Calculated properties

intermetallic La2MgIn9 in P-3m1 | PBE | bulk modulus B0 45 GPa
ordered In2Te1.5S1.5 in P1 | SevenNet-0+D3(BJ) (machine-learned potential) | bulk modulus B0 26 GPa